Calculated properties

PBE predicts that Al substituting for Pb in CaPbTi2O6 in P4mm (1 in 4) has an a-axis lattice constant of 3.799 Å, a unit-cell edge length c of 9.373 Å, an average of the 8 shortest interatomic distances from the doping site of 2.359 Å and a relative change in mean atomic volume of 1.222 %.